| Crystal | Symmetry | Method | Energy of mixing from In2AlGaO6 and Sc2AlGaO6 in the R3 structure [meV/atom] |
|---|---|---|---|
| ScInAlGaO6 | R3 | DFT (PBE) | 7.830 |